## interstitial As at the Σ5 (310)[001] symmetric tilt grain boundary in diamond-cubic Si, charge 0, GB area of 0.94 nm² per solute atom
DFT-r2SCAN results
remark: not checked against measurements
solute binding energy at the most stable site relative to an interstitial site in bulk Si, negative if bound: -1.54 eV

## amorphous oxide with a metal composition of In:Ga:Zn = 10:1:1, O atom (bonded to 3 In at 2.08 to 2.12 Å), non-defective cell, melt-quench realization 2
HSE06 on r2SCAN geometries results
remark: such values missed their lab check; a learned potential made the glass
C_Q (e²qQ/h) of ¹⁷O: 5.29 MHz

## YCp3 adsorbed on bare Cu(111), coverage 1.14 per nm², intact
r2SCAN+rVV10 results
adsorbate net charge from Bader analysis: 0.07 e
ΔΦ_ads: -1.49 eV

## solid Sn(C5H10NO2)4 (C5H10NO2 has SMILES CCN(CC)C(=O)[O-]), C2/c molecular crystal with 2 formula units in the primitive unit cell
rev-vdW-DF2 results
remark: this method missed its lab check on differences between like compounds; this functional's sublimation energies depend on the pseudopotentials
energy of sublimation in the static-lattice approximation: 212.0 kJ mol⁻¹
enthalpy of sublimation at 298 K, estimated as the static sublimation energy minus 2RT: 207.1 kJ mol⁻¹
cohesive energy of the crystal relative to unrelaxed molecules: 226.1 kJ mol⁻¹
negative of the intramolecular strain energy in the crystal: -14.0 kJ mol⁻¹

## wurtzite GaN co-doped with Mg (12.5% of cation sites) and Hf (12.5% of cation sites), 0 GPa, Ga₃₆Mg₆Hf₆N₄₈ quasirandom supercell, single configuration, one polar domain
DFT-r2SCAN results
remark: the same calculation in r2SCAN+rVV10 missed its lab check
piezoelectric coefficient d33: 7.5 pm/V
piezoelectric coefficient d31: -3.0 pm/V
piezoelectric coefficient d15: -2.9 pm/V
d33,f (clamped film, along c): 5.17 pm/V

## W(001)/orthorhombic Hf₀.₅Zr₀.₅O₂/W(001) stack with 6.0 extra O atoms per nm², model's 3 W atoms bonded to nine W and one O in the electrode in a stack
PBEsol on r2SCAN geometries results
remark: atoms' shifts narrowly missed their lab check; one small model of the interface; the stack has a lower, rebuilt form
average W 4f core-level shift in the initial-state approximation, relative to the mean binding energy inside the electrode: 0.18 eV
lowest tungsten 4f core-level binding-energy shift (initial state) from the average over the interior of the electrode: 0.11 eV
highest tungsten 4f core-level binding-energy shift (initial state) from the average over the interior of the electrode: 0.22 eV

## amorphous SiO₂ film surface with an areal OH density of 4.1/nm², reaction O-[C4H12NSi]* + MoOCl4 → O-MoCl4(O[C4H12NSi])* at a full inhibitor layer of bis(dimethylamino)dimethylsilane (bound by SiMe2(NMe2)2 + H* → SiC4H12N* + C2H7N; 2.1 per nm²), slab cell with a surface area of 1.45 nm²
HSE06-D3(BJ)//r2SCAN+rVV10 results
remark: not checked against measurements; its electronic state is in doubt; one patch of a glass that a learned potential made; the adsorbed precursor is ionized, so this holds only at about one per cell; the slab has a lower form
E_a from the adsorbed state: 2.25 eV

## OSG network (SiCOH) of composition Si₂₇C₁₈O₄₅H₅₄ with 1.5 silicon atoms per CH3 group, one HCl molecule, guest in the most stable position of one cell, its centre 2.73 Å from the nearest atom of the empty glass, nearest guest–host pair H–O at 1.92 Å
rev-vdW-DF2 on r2SCAN+rVV10 geometries results
remark: not checked against measurements; the glass is a bond-switching model
solution energy E_sol (gas-phase reference, negative = bound): -0.51 eV

## an extra Y atom in organosilicate glass (SiCOH) with two methyl groups to three Si, charge 0, mean over cells' lowest sites
DFT-r2SCAN results
remark: this method missed its lab check; the glass is a bond-switching model
shortest Y–X distance (X = any atom): 2.09 Å

## Cl-covered Ag(111) at a coverage of 10.4 Cl atoms/nm², starting from the clean surface, A = 0.86 nm² per surface cell
r2SCAN+rVV10 results
remark: a rebuilt layer, which a real surface needn't reach
mean Bader charge on the unmodified surface, lifted Ag bonded to 4 added Cl: -0.02 e
final mean Bader charge on lifted surface Ag with 4 bonds to added Cl: 0.57 e
average length of the intact Ag–Ag back bonds before surface modification, for a lifted surface Ag that binds 4 added Cl: 2.883 Å
⟨d_Ag–Ag⟩ of intact back bonds on the modified surface (lifted surface Ag bearing 4 added Cl): 3.221 Å

## CH3NH2 adsorbed on Mo(110)
r2SCAN+rVV10//rev-vdW-DF2 results
remark: the same calculation in rev-vdW-DF2 missed its lab check on binding energies
free energy of adsorption with harmonic vibrational contributions at 200 °C and 10 Pa: -0.17 eV
free energy of adsorption with harmonic vibrational contributions at 300 °C and 10 Pa: 0.07 eV
free energy of adsorption with harmonic vibrational contributions at 400 °C and 10 Pa: 0.31 eV

## am-InGaZnO₄ with a surface OH concentration of 6.9 per nm², N atom (in C6H18N3Si; bonded to 2 C and Si; accepting an H bond from O; one of 3 alike) of reacted SiH(NMe2)3 (split into C6H18N3Si (on O) and H (on Ga)), surface concentration Γ = 0.86 nm⁻²
r2SCAN on r2SCAN+rVV10 geometries results
remark: one small patch, and a learned potential made the glass; the surface is metastable, as it has a lower form; other products may be lower
ground-state QTAIM charge of N: -1.55 e
Bader atomic charge q(N) in the core-hole final state, hole charge counted: -1.33 e
Bader electrons gained by the adsorbate upon core-hole creation (overestimates the charge transfer): 0.12
highest minus lowest initial-state N 1s core-level shift (CLS) among like atoms: 0.45 eV

## tetragonal (P42/nmc) Hf0.5Zr0.5O2 with Sr on 9.38% of the cation sites and compensating vacancies on 4.69% of the O sites, stress-free, one quasi-random Zr15Hf14Sr3O61 cell
r2SCAN+rVV10 results
remark: not checked against measurements; the tetragonal cell is distorted, and is tetragonal only on average; nearer to cubic than to tetragonal
computed bandgap (counting any defect levels): 4.31 eV

## the gas-phase reaction Ni(EtCp)2 → Ni(EtCp) + EtCp
optB88-vdW//PBE0-D3(BJ) results
remark: not checked against measurements
ΔH_298K of reaction: 343.0 kJ mol⁻¹

## gas-phase dissociative electron attachment e⁻ + Bi(OMe)2 → Bi(OMe) + OCH3⁻
r2SCAN-D4//ωB97X-D3(BJ) results
remark: not checked against measurements
E_th (thermochemical, 0 K): 0.68 eV

## TiAl (P4/mmm), P trapped at a vacancy of Ti, P next to 7 Ti and 5 Al, one Al atom moved from its own site to a site of Ti
DFT-r2SCAN results
remark: not checked against measurements; run without spin, though r2SCAN would give the crystal moments
ZPE-uncorrected E_bind(P_i–vacancy) with attraction taken as positive: 3.37 eV
vacancy trapping energy of interstitial phosphorus with zero-point correction (positive when trapping is favorable): 3.42 eV